Calculated properties

rev-vdW-DF2 predicts that Ti(N(CH3)2)Cp adsorbed on N/Ti-terminated TiN(100) has a shortest bond from adsorbate Ti to surface N of 1.94 Å, a shortest bond from adsorbate Ti to surface Ti of 2.87 Å, a shortest bond from adsorbate N to surface Ti of 2.25 Å, a Ti-N bond length within the adsorbate of 2.07 Å, a C-N bond length within the adsorbate of 1.47 Å and a longest Ti-C bond length within the adsorbate of 2.41 Å.